ZrMoP (Pnma) by DFT (r2SCAN) -> average Bader volume per Zr atom 13.7 Å³, average Bader volume per Mo atom 16.6 Å³, average Bader volume per P atom 17.9 Å³
Ac(SH)S (P2₁/c) by r²SCAN+rVV10 -> E above hull 89 meV atom⁻¹, E_coh 4.66 eV atom⁻¹, calculated density 4.86 g/cm³, spin-orbit-corrected formation energy per atom -1.571 eV atom⁻¹
Ca₈LaPt₆ (R3̄) by DFT (r2SCAN) -> La–Pt nearest-neighbor distance 2.95 Å, Ca–Pt nearest-neighbor distance 2.96 Å
LaAsSe₃ (Pnma) by r²SCAN shifted to the HSE06 gap -> long-wavelength index of refraction 4.02, clamped-ion dielectric permittivity ε(∞) 16.2, optical constant n at 589 nm 5.41, zero-frequency electronic birefringence Δn(0) 0.493, birefringence at a wavelength of 589 nm 0.650, optical absorption edge at 1 μm⁻¹ (direct transitions only) 1.19 eV
NiRu₂Ga₃ (P4/mmm) by DFT (r2SCAN) -> elastic stiffness constant C11 308 GPa, elastic stiffness constant C12 150 GPa, elastic stiffness constant C13 152 GPa, elastic stiffness constant C33 329 GPa, elastic stiffness constant C44 98.5 GPa, elastic stiffness constant C66 117 GPa
Sr₂Pt₃ZnSi₄ (P4̄m2) by DFT (r2SCAN) -> mean atoms-in-molecules (AIM) charge on Sr 1.38 e, mean atoms-in-molecules (AIM) charge on Pt -1.67 e, mean atoms-in-molecules (AIM) charge on Zn 0.16 e, mean atoms-in-molecules (AIM) charge on Si 0.52 e
LaNpN₂Te (Cmcm) by DFT (r2SCAN) -> E_f -1.68 eV atom⁻¹
CaTi(PO₄)₂ (C2/m) by DFT (r2SCAN) -> effective mass of electrons 3.40 m_0
LaYPTe (R3m) by r²SCAN+rVV10 -> D(E_F) with spin-orbit interaction 0.56 per eV per atom
SrZnSi (C2/m) by DFT (r2SCAN) -> lightness (L*) 77, redness (a*) 1, b* value -3, C* value in CIELAB color space 3
LaRh₂Al₂ (I4/mmm) by DFT (r2SCAN) -> R(450 nm) 49 %, R(550 nm) 55 %, R(633 nm) 57 %, R(650 nm) 58 %
Ba3SbP (P21/c) by r²SCAN + spin-orbit coupling -> spin splitting ΔE_VB 0.00 meV, VB spin-splitting coefficient α 0.00 eV Å, conduction-band spin splitting 0.00 meV, conduction band spin splitting parameter α_c 0.00 eV Å
Ca3PdSi3 (C2/m) by DFT (r2SCAN) -> volume-normalised absorption cross-section of a small spherical particle in water over 400–700 nm 14 μm²/μm³, volume-normalised absorption cross-section of a small spherical particle in water over 700–1350 nm 8.7 μm²/μm³
YNbCo2Sb2 (Pmn21) by DFT (r2SCAN) -> E_f -0.58 eV atom⁻¹
Na2Ca2IrO6 (C2/m) by r²SCAN shifted to the HSE06 gap -> n (λ = 589 nm, E nearly ⊥ ab) 2.18, n (λ = 589 nm, E at 3° to a) 2.30, n_b(589 nm) 2.44
Li₂MnPuSe₄ (P2/m) by DFT (r2SCAN) -> worst-axis resistivity scaling figure of merit ρ_0 × λ 128 ×10⁻¹⁶ Ω m², transport spin polarization 100 %
FePd₃ (R3̄m) by DFT (r2SCAN) -> worst-axis resistivity scaling figure of merit ρ_0 × λ 13.4 ×10⁻¹⁶ Ω m², transport spin polarization 18 %
Ba₂Zn₄AlSi₃ (P4̄m2) by DFT (r2SCAN) -> per-atom electron population of the occupied Ba(5p) states 6.0, Ba 5p-band center vs. E_F (occupied states) -13.28 eV, per-atom electron population of the occupied Zn(3d) states 10, Zn 3d-band center vs. E_F (occupied states) -7.50 eV, per-atom electron population of the occupied Al(3p) states 2.7, Al 3p-band center vs. E_F (occupied states) -2.86 eV
Ta₃V₂Ge₃ (P6₃/mcm) by DFT (r2SCAN) -> abs(m_spin) on V (SOC) 0.60 Bohr magnetons
MgZnMoO₄ (Imma) by r²SCAN+U -> ΔE to next VB (same spin) 0.93 eV
C5H9N2O8Tm (C2221) by r²SCAN+rVV10 -> elastic stiffness constant C44 19.5 GPa, elastic stiffness constant C55 20.3 GPa, elastic stiffness constant C66 11.5 GPa
MnPdPt₄As (P4/mmm) by DFT (r2SCAN) -> D(E_F) with spin-orbit interaction 0.34 per eV per atom
Rb₂Pd₄U₆Se₁₇ (P4/mnc) by r²SCAN+rVV10 -> Pd–Se nearest-neighbor distance 2.47 Å, U–Se nearest-neighbor distance 2.81 Å, Rb–Se nearest-neighbor distance 3.39 Å
Fe₂Ti₃W(PO₄)₆ (P1) by hybrid DFT (HSE06) -> max abs(m) in Fe atomic spheres 3.57 Bohr magnetons, max abs(m) in W atomic spheres 1.38 Bohr magnetons, max abs(m) in Ti atomic spheres 0.69 Bohr magnetons
Ga₄Bi (Imma) by DFT (r2SCAN) -> density of states at the Fermi energy 0.35 per eV per atom
Sc₃PdAg₂ (P4/mmm) by DFT (r2SCAN) -> per-atom electron population of the occupied Sc(3d) states 1.8, Sc 3d-band center vs. E_F (occupied states) -1.95 eV, per-atom electron population of the occupied Pd(4d) states 9.3, Pd 4d-band center vs. E_F (occupied states) -3.67 eV, per-atom electron population of the occupied Ag(4d) states 9.7, Ag 4d-band center vs. E_F (occupied states) -5.38 eV
YPd₂Zn₅ (Immm) by DFT (r2SCAN) -> real permittivity ε′ at 633 nm -19, Im(ε) at 633 nm 11
Sr₂YPtO₆ (Fm3̄m) by DFT (r2SCAN) -> mean atoms-in-molecules (AIM) charge on Sr 1.65 e, mean atoms-in-molecules (AIM) charge on Y 2.18 e, mean atoms-in-molecules (AIM) charge on Pt 1.88 e, mean atoms-in-molecules (AIM) charge on O -1.23 e
TiMnRhIr (F-43m) by DFT (r2SCAN) -> atomic volume 14.4 Å3/atom
Ba2Sr(PO4)2 (R-3m) by DFT (r2SCAN) -> Sr quadrupolar coupling constant C_Q (absolute value) 63.0 MHz, highest nuclear quadrupole resonance frequency of strontium 10.5 MHz, phosphorus electric field gradient (V_zz) -1.03 ×10²¹ V/m², phosphorus electric field gradient (EFG) asymmetry parameter 0.00
Ca₃Mn₂O₇ (Cmcm) by r²SCAN+U shifted to the HSE06 gap -> theoretical absorption onset energy minus bandgap 0.14 eV, optical absorption edge at 10 μm⁻¹ (direct transitions only) 3.10 eV, α_dir(589 nm) 0.00 per μm, ideal solar cell efficiency for a 0.5 μm thick absorber with direct absorption only 6.6 %
CaLa₃P₄ (Pm3̄m) by r²SCAN+rVV10 -> average Bader volume per Ca atom 14.2 Å³, average Bader volume per La atom 22.2 Å³, average Bader volume per P atom 33.9 Å³